formula & space group & system & method & result & observed \\
\hline
CsAlC$_2$N$_4$ & No. 43 & - & r²SCAN & bulk modulus B 18 GPa & - \\
HgS & No. 152 & wavelength: 193 & HSE & refractive index n at 193 nm from the HSE06 band structure 2.27; Δn at 193 nm (HSE06 bands) 0.012 & - \\
La$_4$BaSi$_3$O$_{13}$ & No. 173 & temperature: 300 & Boltzmann equation in PET-MAD, on a structure that the potential relaxed and DFT didn't & wave-like tunneling fraction of κ$_L$ at 300 K from the Boltzmann transport equation with a machine learning potential 36.61 %; four-phonon scattering fraction for heat-carrying phonons at 300 K (BTE, MLIP) 10.1 %; mean free path above which phonons carry half of the heat at 300 K (Boltzmann transport, machine-learned potential) 12.0 nm; a-axis lattice thermal conductivity at 300 K (BTE, machine-learned potential) 1.20 W m⁻¹ K⁻¹; lattice contribution to the thermal conductivity along b at 300 K (Boltzmann transport, ML interatomic potential) 1.20 W m⁻¹ K⁻¹; κ$_L$ along c at 300 K (MLIP-BTE) 1.55 W m⁻¹ K⁻¹ & - \\
Al$_2$Ba$_3$Sb$_4$ & No. 58 & - & r²SCAN & volume per atom 37.0 Å³/atom & - \\
Y$_2$S$_3$ & No. 115 & - & HSE & calculated minimum vertical gap between the valence and conduction bands 1.41 eV & Y2S3 (monoclinic, P21/m): band gap 2.58 eV \\
CaPtO3 & Cmcm & temperature: 300 & HSE & highest principal lattice thermal conductivity at 300 K from the Peierls–Boltzmann equation with the HSE06 hybrid functional 46.53 W m⁻¹ K⁻¹; mean lattice contribution to the thermal conductivity at 300 K with all elements monoisotopic (Boltzmann equation, HSE06) 27.12 W m⁻¹ K⁻¹; four-phonon scattering fraction for heat-carrying phonons at 300 K (BTE, HSE06) 4.8 %; mean free path above which phonons carry half of the heat at 300 K (Boltzmann transport, HSE06) 46.2 nm; a-axis lattice thermal conductivity at 300 K (BTE, HSE06) 46.53 W m⁻¹ K⁻¹; bb component of the lattice thermal conductivity tensor at 300 K (BTE with HSE06 force constants) 11.58 W m⁻¹ K⁻¹ & - \\
Al$_6$As$_4$O$_{15}$ & No. 2 & temperature: 300 & Boltzmann equation in r2SCAN & average κ$_L$ at 300 K (BTE, r2SCAN) 13.64 W m⁻¹ K⁻¹; r2SCAN phonon thermal conductivity κ$_{ph}$ in the direction of poorest heat conduction at 300 K 4.23 W m⁻¹ K⁻¹; lattice thermal conductivity anisotropy κ$_{max}$/κ$_{min}$ at 300 K (r2SCAN) 4.9; mean relative phonon linewidth at 300 K (r2SCAN) 1.2 %; proportion of κ$_L$ due to wave-like phonon tunnelling at 300 K (Boltzmann equation, r2SCAN) 3.01 % & - \\
CuTaCOF6 & P213 & (110) surface & r2SCAN+U+rVV10 & γ$_{surf}$ 0.13 J m⁻² & - \\
stannite ZnCu$_2$GeSe$_4$ & No. 121 & - & r²SCAN & phonon mean free path at 50% cumulative lattice thermal conductivity at 300 K (BTE, r2SCAN) 172.7 nm; relative weight of four-phonon processes in the scattering of heat-conducting phonons at 300 K (r2SCAN Boltzmann transport) 14.4 % & - \\
Al$_3$Mg & No. 123 & (102) facet & r²SCAN & γ$_{surf}$ 0.81 J m⁻² & - \\
CaBeSiO4 & Cc & - & r²SCAN & optical dielectric constant 2.83; lowest zone-center optical phonon frequency 115 cm^-1; wavenumber of the highest vibrational mode at the Brillouin zone center with TO–LO splitting 1072 cm^-1 & - \\
Pd$_2$BaO$_3$ & No. 141 & (211) facet & r²SCAN & γ$_{surf}$ 1.24 J m⁻² & - \\
MoO$_2$ & No. 194 & temperature: 300 & Boltzmann equation in r2SCAN+D4 & direction-averaged lattice thermal conductivity κ$_L$ at 300 K from dispersion-corrected r2SCAN 143.5 W m⁻¹ K⁻¹; minimum principal component of κ$_{ph}$(300 K) from the BTE at the r²SCAN level 3.01 W m⁻¹ K⁻¹; ratio of largest to smallest principal lattice thermal conductivity at 300 K from the phonon Boltzmann equation at the r²SCAN level 70.94; average frequency-normalised phonon linewidth at 300 K (Boltzmann transport, r2SCAN) 0.37 %; proportion of κ$_L$ due to wave-like phonon tunnelling at 300 K (Boltzmann equation, r2SCAN) 0.03 % & - \\
Dy2PCl2 & P-3m1 & - & r²SCAN & smallest principal plasma frequency ħω_p 0.39 eV; ω$_p$,mid/ω$_p$,max (principal values) 1; solar absorptance α$_s$ (flat surface) 57 %; visible light transmittance of a film 10 nm thick 80 %; plasmonic quality factor −ε$_1$/ε$_2$ at 633 nm 0.00; reflectance R at λ = 633 nm 9 % & - \\
Ba8Pt3Cu & R-3m & (0001) surface & r2SCAN+rVV10 & electron work function 2.61 eV & - \\
ErHg2Cd & Fm-3m & - & DFT-LDA & shear modulus G 27 GPa; E 74 GPa & - \\